First-principles data

Compound  Space group  System  Functional  Distance from the Pd atom to its nearest neighbour, N (charge +3) [Å]  Displacement of the Pd atom from the lattice site (charge +3) [Å]  Distance from the Pd atom to its nearest neighbour, N (charge +2) [Å]  Displacement of the Pd atom from the lattice site (charge +2) [Å]  Distance from the Pd atom to its nearest neighbour, N (charge 0) [Å]  Displacement of the Pd atom from the lattice site (charge 0) [Å]
YAl3N4  No. 8  palladium dopant on an aluminum site (Pd_Al), ordered alloy, Wyckoff position 2a, coordinated by 4 N at an average distance of 1.95 Å  DFT-r2SCAN  1.82  0.60  1.94  0.79  1.98  0.21